Zr substituting for Sr in SrNiSn3 (I4mm) (1 in 5) was studied in vdW-DF3-opt2 (remark: doubtful: it includes the strain energy of another functional's geometry), where its energy of substitution equals 2.32 eV. Ca₃Ag₆SnSi₅ (calcium silver tin silicide) (Fmm2) was studied in HISS, where its theoretical bandgap equals 0.00 eV.